clean (110) surface of molybdenum, C atom (bonded to H and 2 C, and to Mo of the surface; C-C 1.43 to 1.47 Å, C-surface Mo 2.49 Å; one of 3 alike) of intact adsorbed SiPh(OMe)3, coverage 0.65 per nm² / r²SCAN ΔSCF on r²SCAN+rVV10 geometries (remark: its lab check passed, but had no case like this) / E_B(C 1s) (E_F = 0, calibrated to one experimental line): 284.68 eV
fluorinated monoclinic HfO2(001), with 7.6 bridging F per nm², C atom (bonded to 3 H and Si; one of 3 alike) of intact adsorbed SiMe3Cl, coverage 0.95 per nm² / PBEsol ΔSCF on r²SCAN+rVV10 geometries (remark: its lab check passed, but had no case like this; one of several forms of this termination; the surface is metastable, as it has a lower form; at best metastable, as a reacted form is lower) / C 1s binding energy (referenced to the vacuum level of the adsorbate-free surface, calibrated to one measured line): 289.94 eV
β-Si3N4(0001) surface with 6.0 NH2 and 6.0 NH groups per nm², C atom (in C5H4F3O2, which has no bond to the surface; bonded to H and 2 C) of reacted trifluoroacetylacetone (enol) (split into C5H4F3O2 (with no bond to the surface) and H (on N)), coverage 0.67 per nm² / PBEsol ΔSCF on r²SCAN+rVV10 geometries (remark: its lab check passed, but had no case like this; other products may be lower) / C 1s binding energy (referenced to the vacuum level of the adsorbate-free surface, calibrated to one measured line): 288.16 eV
ZrO2(-111) (monoclinic, hydroxylated, bridging OH at 4.5 nm⁻²), C atom (bonded to 2 H, C and Zn) of intact adsorbed ZnEt2, coverage 0.75 per nm² / r²SCAN ΔSCF on r²SCAN+rVV10 geometries (remark: its lab check passed, but had no case like this; a bond of the surface opens) / C 1s binding energy (referenced to the vacuum level of the adsorbate-free surface, calibrated to one measured line): 287.96 eV
α-cristobalite SiO2(101) with 2.4 OSiMe3 and 2.4 OH per nm², C atom (in a molecule with no bond to the surface; bonded to H and 2 N; C-N 1.32 to 1.35 Å) of intact adsorbed 1,2,4-triazole, coverage 0.61 per nm² / HSE06 ΔSCF on r²SCAN+rVV10 geometries (remark: its lab check passed, but had no case like this; one of several forms of this termination) / C 1s binding energy (referenced to the vacuum level of the adsorbate-free surface, calibrated to one measured line): 291.31 eV
clean (0001) surface of ruthenium, C atom (bonded to 2 H, C and P) of intact adsorbed BuPO3H2, coverage 0.63 per nm² / PBEsol ΔSCF on r²SCAN+rVV10 geometries (remark: its lab check passed, but had no case like this) / E_B(C 1s) (E_F = 0, calibrated to one experimental line): 284.93 eV
hydroxylated (0001) surface of α-Al2O3 with a bridging OH density of 15.3 nm⁻², C atom (in C4H10AlO4; bonded to H, O and 2 C) of the adsorbed product of the step O-AlMe(OiPr)* + O3 → O-Al(OiPr)(OOOMe)* (earlier: AlMe2(OiPr) monomer binds at O-H and loses Me as CH4), coverage 0.73 per nm² / r²SCAN ΔSCF on r²SCAN+rVV10 geometries (remark: its lab check passed, but had no case like this; the product may have lower forms) / C 1s binding energy (referenced to the vacuum level of the adsorbate-free surface, calibrated to one measured line): 290.18 eV
fluorinated wurtzite ZnO(0001), with 5.6 bridging F per nm², C atom (in C2H3O2; bonded to 3 H and C) of reacted acetic acid (split into C2H3O2 (on Zn) and H (on F)), coverage 0.92 per nm² / PBEsol ΔSCF on r²SCAN+rVV10 geometries (remark: its lab check passed, but had no case like this; the slab has an unscreened polarization field; the slab's own field lowers the top's lines by roughly 0.2 eV against the substrate's; other products may be lower) / C 1s binding energy (referenced to the vacuum level of the adsorbate-free surface, calibrated to one measured line): 290.55 eV
(111)-oriented TiN with one NH on every N site of the next growth layer, C atom (bonded to O and 2 C, and to Ti of the surface) of intact adsorbed hexafluoroacetylacetone (enol), coverage 1.08 per nm² / RPBE ΔSCF on r²SCAN+rVV10 geometries (remark: its lab check passed, but had no case like this; an idealized termination; a bond of the surface opens) / E_B(C 1s) (E_F = 0, calibrated to one experimental line): 285.54 eV
clean anatase TiO2(101) surface, C atom (bonded to N and 2 C; C-N 1.35 Å, C-C 1.40 to 1.41 Å) of intact adsorbed benzotriazole, coverage 0.86 per nm² / r²SCAN ΔSCF on r²SCAN+rVV10 geometries (remark: its lab check passed, but had no case like this) / C 1s binding energy (referenced to the vacuum level of the adsorbate-free surface, calibrated to one measured line): 291.49 eV
bare, unpassivated (10-10) AlN, C atom (in C12H10Co2O6; bonded to O, C and 2 Co) of reacted dicobalt hexacarbonyl tert-butylacetylene (rearranged), coverage 0.59 per nm² / r²SCAN ΔSCF on r²SCAN+rVV10 geometries (remark: its lab check passed, but had no case like this; other products may be lower; less sure, as electrons probably drifted into a level that the hole pulls down) / C 1s binding energy (referenced to the vacuum level of the adsorbate-free surface, calibrated to one measured line): 291.11 eV